First-principles data

Compound	System	Method	Remark	Result
Cl:Si$_{0.5}$Ge$_{0.5}$(100)-2×1 with one terminal Cl on each of the two atoms of every dimer	one impact of a neutral 15 eV Ar atom, impinging along the normal 0.1 Å from the top atom (Cl), path 0.10 Å from Cl raised 2.0 Å above the top and 0.75 Å from Ge at the top, 0 K substrate	r2SCAN molecular dynamics	not checked against measurements; one trajectory, not a mean	number of the slab's bonds left broken 0.00
interstitial W in organosilicate glass (SiCOH) with CH$_{2}$ making up a quarter of the inter-silicon bridges	charge state 0, averaged over cells	r2SCAN	the glass is a bond-switching model; an electronic state is unsure; a saddle is unconfirmed	Bader charge of W (at the transition state of migration) 1.26 e; net spin moment (at the transition state of migration) 2 μB; distance from W to its nearest atom (at the transition state of migration) 1.82 Å; strain energy of the glass (at the transition state of migration) 8.39 eV
a-InGaZnO$_{4}$ (cooling rate 270 K/ps)	In atom (neighbours O at 2.03, 2.11, 2.14, 2.20 and 2.22 Å; nearest metal In at 3.19 Å; 4.32 Å from the defect) at an O vacancy with one H 3.0 Å away (charge 0; as H on metal; the missing O was bonded to 1 In, 1 Ga and 1 Zn; the metals nearest to the vacant site are Zn at 1.7 Å, In at 2.1 Å, Ga at 2.5 Å, Zn at 3.2 Å and Zn at 3.5 Å)	LAK on r2SCAN geometries	not checked against measurements; a learned potential made the glass; the isotropic part lacks core polarization; this form is never the stable one in HSE06	isotropic ¹¹⁵In hyperfine coupling 53.0 MHz; principal ¹¹⁵In hyperfine value (smallest in size) 51.1 MHz; principal ¹¹⁵In hyperfine value (middle in size) 51.4 MHz; principal ¹¹⁵In hyperfine value (largest in size) 56.5 MHz
interstitial H in amorphous In-Ga-Zn oxide (In:Ga:Zn = 4:1:1)	-	r2SCAN + transition-state theory	a learned potential made the glass; the activation energy is too high, to judge by measurements	standard deviation over samples of the activation energy of the defect's diffusivity (charge +1, 100 to 400 °C) 0.24 eV